surface-fluorinated β-Ga2O3(010), 11.6 F nm⁻², ligand transfer F* + AlCl(CH3)2 → Cl* + AlF(CH3)2, which hands Cl to a top Ga atom (originally bonded to 3 F and 2 O; already with 2 Cl in place of as many F), 1.37 nm² supercell; r2SCAN+rVV10 (remark: not checked against measurements; the surface is metastable, as it has a lower form); energy of the most strongly bound state found (relative to the separated reactants): -2.90 eV
amorphous AlOF, ligand transfer F* + SiHCl(CH3)2 → Cl* + SiHF(CH3)2, which hands Cl to a top Al atom (originally bonded to 4 F and 2 O), 1.39 nm² cell; r2SCAN+rVV10 (remark: not checked against measurements; one site of one small amorphous model; the starting site has a lower form); energy of the most strongly bound state found (relative to the separated reactants): -1.45 eV; reaction energy (from the most strongly bound state found to the separated products): 1.39 eV